Computed values

crystal & system & functional & remark & result \\
\hline
amorphous In-Ga-Zn oxide (In:Ga:Zn = 1:1:4) & O atom (neighbours Ga at 1.83 Å (which has 4 O), Zn at 1.93 Å (4 O), In at 2.22 Å (6 O)), defect-free, quenched sample 4, 1 eV broadening, energy scale calibrated to ZnO's measured peak & r2SCAN with half a core hole & such values missed their lab check; a learned potential made the glass & X-ray absorption onset E_onset at the O K edge (0.25 Mb criterion) 531.76 eV; intensity-weighted mean energy of the O K-edge absorption (528–548 eV) 538.68 eV; location of the 1st of 2 maxima in the O K-edge absorption cross-section 536.1 eV; E_peak (O K-edge XAS, 2nd of 2 peaks) 538.6 eV \\
vapor-phase oxidative addition (OA) step Rh(CH2CHCH2)(CO) + HI → RhH(CH2CHCH2)I(CO) & - & CCSD(T)//ωB97X-D3(BJ) & the same calculation in ωB97M-V missed its lab check on transition metals' reaction enthalpies & reaction enthalpy ΔHr (298 K) -152.8 kJ mol⁻¹ \\
β-Si3N4(0001) with 6.0 OH/nm² and 6.0 NH/nm² & reaction N-H* + Mo(C6H6)2 → N-Mo(C6H6)(C6H6·H)*, 1.50 nm² cell & HSE06-D3(BJ)//r2SCAN+rVV10 & not checked against measurements; a structure isn't fully relaxed; the path runs on past a lower product; the path was followed in a higher electronic state; the slab has a lower form & reaction energy before product desorption, relative to the separated reactants 1.57 eV \\
gas-phase dissociative electron attachment e⁻ + Ir(NMe2)2 → Ir(NMe2)⁻ + NMe2 & - & ωB97M-V//ωB97X-D3(BJ) & not checked against measurements & 0 K thermochemical limit for the reaction 2.47 eV \\
amorphous InGaZnO4 (cooled at 3 K/ps) & O atom (bonded to 2 In, 1 Ga and 1 Zn; 3.21 Å from the defect) at an O vacancy (charge 0; the missing O was bonded to 2 In, 1 Ga and 1 Zn; nearest metals Zn at 1.5 Å, In at 1.9 Å, Ga at 2.1 Å, In at 3.0 Å and Ga at 3.6 Å) & DFT (r2SCAN) & not checked against measurements; a learned potential made the glass; includes a lasting rearrangement of the glass; with the core hole its sign may differ & initial-state O 1s binding energy relative to the average for oxygen in the defect-free film -0.31 eV; initial-state O 1s core-level binding energy shift relative to the same atom in the defect-free structure -0.28 eV \\
cubic diamond (C) & Mo_{C} center, net spin 0 μB at charge +2 and 1 μB at charge +1 & DD-r2SCAN & such values missed their lab check & spectral width of the emission at T = 0 K (e⁻ capture, initial q = +2) 0.19 eV \\
reaction C2H6* → 2 CH3* on Si-terminated MnP-type RhSi(011) (axes b < a < c) & - & RPBE//rev-vdW-DF2 & - & ETS relative to the gas-phase reactant 2.34 eV \\
second transition state in the aqueous oxidation of the Ge-Si bond of GeH2(SiH3)-SiH3 (a cluster model of SiGe) by HO2⁻ & 6 further explicit waters, etchant at 1 mol/L, multistep oxidation; at this point: Ge-O forms, Ge-Si breaks, O-O breaks and H transfer & ωB97M-V/SMD//B3LYP-D4 & - & bond order (Wiberg) of the Ge–Si linkage to the departing fragment 0.50; central Ge atomic charge (IAO) -0.11 e; leaving Si atom charge (IAO) 0.79 e; Wiberg bond index (WBI) for the incipient Ge–O bond 0.15 \\
reactant complex (RC) for IrF6 + HN(CH3)2 → Ir(N(CH3)2)F5 + HF (protolysis, gas phase) & quartet & ωB97X-D3(BJ) & - & ΔS(298 K, 1 bar) relative to separated reactants -115.3 J/(mol K); Hirshfeld charge of the first reactant fragment -0.68 e; α minus β electron population on the first reactant's atoms 2.01 \\
c-Si & Ge_{Si}–Se_{Si} complex, charge +2, atom: Si with 3 Si at 2.35 to 2.36 Å and 1 Se at 2.49 Å, 2.5 Å from the defect & r2SCAN ΔSCF & such values missed their lab check; one k-point can split like atoms by about 0.3 eV; the frozen core may make Si's shifts 10 to 20% too large; less sure, as charge may have moved towards the hole & Si 2p binding energy shift with respect to the pristine bulk 1.41 eV; final-state contribution to the Si 2p core-level shift relative to the perfect crystal -0.07 eV \\
FeBr(CO)⁻ formation by electron attachment to gas-phase FeBr2(CO) with loss of a neutral bromine atom & - & ωB97M-V//ωB97X-D3(BJ) & not checked against measurements; spin-contaminated & 0 K thermochemical limit for the reaction 1.57 eV \\
the gas-phase silylation Ir(CH2CHCHCH2)Cp + SiH4 → Ir(CH2CHCHCH2)(SiH3) + CpH & - & transition-state theory with Eckart tunneling on PBE0-D3(BJ)//ωB97X-D3(BJ) & not checked against measurements; in ωB97M-V at 300 °C it's limited by the products' separation, so only an upper bound & base-10 logarithm of the limiting high-pressure rate constant k∞ in cm³ molecule⁻¹ s⁻¹ at 100 °C -34.1; base-10 logarithm of the limiting high-pressure rate constant k∞ in cm³ molecule⁻¹ s⁻¹ at 200 °C -28.2; base-10 logarithm of the limiting high-pressure rate constant k∞ in cm³ molecule⁻¹ s⁻¹ at 300 °C -24.3; base-10 logarithm of the limiting high-pressure rate constant k∞ in cm³ molecule⁻¹ s⁻¹ at 400 °C -21.8 \\